Calculated properties

- CdTe5Zn4 in #156: perturbation theory (r2SCAN) electronic permittivity, as AMSET was given it 7.6
- Bi2In4S9 in #165: perturbation theory (r2SCAN) electronic permittivity, as AMSET was given it 9.1
- Ga2GeNa2S6 in #43: perturbation theory (r2SCAN) electronic permittivity, as AMSET was given it 4.4
- Na2P4Sr3 in #14: perturbation theory (r2SCAN) electronic permittivity, as AMSET was given it 7.2
- tetragonal AgInSe2, temperature: 900, bands: hse06, carriers: electrons, doping: 19: perturbation theory (r2SCAN) electronic permittivity, as AMSET was given it 8.5
- AgGaSeTe in #9: perturbation theory (r2SCAN) electronic permittivity, as AMSET was given it 8.9
- Na2ZnPtO4 in P2/m: perturbation theory (r2SCAN) electronic permittivity, as AMSET was given it 4.4
- Rb2SiS3 in C2/m: perturbation theory (r2SCAN) electronic permittivity, as AMSET was given it 3.2
- Cu2ZnSiSe2S2 in P1, temperature: 600, bands: hse06, carriers: holes, doping: 19: perturbation theory (r2SCAN) electronic permittivity, as AMSET was given it 7.5
- InSe2 in C2/m: perturbation theory (r2SCAN) electronic permittivity, as AMSET was given it 9.3
- K2NiF4-type Ba2O4Zr: perturbation theory (r2SCAN) electronic permittivity, as AMSET was given it 4.2
- InLa3O6 in #36: perturbation theory (r2SCAN) electronic permittivity, as AMSET was given it 4.2
- AlBCu2S4 in #82: perturbation theory (r2SCAN) electronic permittivity, as AMSET was given it 6.8
- cubic AgBiCl6Cs2: perturbation theory (r2SCAN) electronic permittivity, as AMSET was given it 3.8
- S2Sb in #4: perturbation theory (r2SCAN) electronic permittivity, as AMSET was given it 10.0
- Cu2Se2SiTe2Zn in #42: perturbation theory (r2SCAN) electronic permittivity, as AMSET was given it 9.9
- Zn3TeSe2 in Cc, temperature: 900, bands: hse06, carriers: holes, doping: 19: perturbation theory (r2SCAN) electronic permittivity, as AMSET was given it 7.0
- BiRuTe in P21/c: perturbation theory (r2SCAN) electronic permittivity, as AMSET was given it 25.3
- BaO14Ta8 in #55: perturbation theory (r2SCAN) electronic permittivity, as AMSET was given it 8.7
- Na2O3Si in #36: perturbation theory (r2SCAN) electronic permittivity, as AMSET was given it 2.3
- wurtzite CdS in P63mc: perturbation theory (r2SCAN) electronic permittivity, as AMSET was given it 5.4
- RaTa8O14 in Pbam: perturbation theory (r2SCAN) electronic permittivity, as AMSET was given it 8.7
- Nb2Pd3Se8 in #55: perturbation theory (r2SCAN) electronic permittivity, as AMSET was given it 14.6
- CaO4Sc2 in #62: perturbation theory (r2SCAN) electronic permittivity, as AMSET was given it 4.2